Calculated properties

| Formula | Case | Theory | Remark | ΔE_rxn (separated reactants → separated products) [eV] |
|---|---|---|---|---|
| OH-terminated amorphous Al2O3 (7.2 OH nm⁻²) | reaction OH* + MeSH → SMe* + H2O (MeSH = methanethiol), slab cell with a surface area of 1.11 nm² | r²SCAN+rVV10 | not checked against measurements; one patch of a glass that a learned potential made; the product isn't quite the equation's; the slab has a lower form | 0.18 |